First-principles data

Q: What does r2SCAN+rVV10 give for a rearranged form of bare C54-TiSi2(001), after adsorbing 23.0 O per nm² (1.57 nm² cell) (remark: a rebuilt layer, which a real surface needn't reach)?
A: The work function is 4.61 eV and the change in work function from the unmodified surface is 0.11 eV.